Calculated properties

According to r2SCAN, the recoil ejection of Cl from the surface of β-Si3N4(0001) with 6.0 NH2 and 6.0 NH per nm², then modified (NH2 replaced by Cl: 0.7 per nm²) (kick along the outward normal to the Cl atom, which has 1 Cl-Si bond to the surface and lies 0.48 Å below the highest atom, 1.50 nm² cell at 0 K) has a Cl–Si bond length to the surface before the recoil of 2.10 Å, an initial Bader charge of the Cl recoil atom of -0.79 e and a mean Bader charge on the bonded Si neighbors before the kick of 3.03 e.